First-principles data

Crystal & Case & Functional & Remark & Principal ²⁹Si hyperfine value (smallest in size) [MHz] & Principal ²⁹Si hyperfine value (middle in size) [MHz] & Principal ²⁹Si hyperfine value (largest in size) [MHz] \\
\hline
4H-silicon carbide & interstitial Mo, 4H polytype, charge +2, spin 1, about Cs symmetry, nucleus: Si with 4 C at 1.86 to 1.88 Å, 3.97 Å from the atom with the most spin & HSE06 & the ground state is unsure; the isotropic part lacks core polarization & 6.03 & 6.22 & 6.76 \\